Simulation summary

At the r2SCAN ΔSCF on r2SCAN+rVV10 geometries level, a surface Al atom (bonded to 3 O, and to O of the adsorbate; 0.4 Å above the adsorbate-free surface's top heavy atom) beside reacted CF3COOH (split into C2F3O2 (on Al) and H (on O)) on pristine α-Al2O3(0001) (surface coverage 0.73 nm⁻²) (remark: its lab check passed, but had no case like this; other products may be lower) shows a XPS chemical shift of Al 2p3/2 from the substrate component of -0.17 eV, an initial-state part of BE(Al 2p3/2) − BE(substrate Al 2p3/2) of -0.62 eV and a final-state contribution to the Al 2p3/2 core-level shift relative to the substrate peak of 0.45 eV.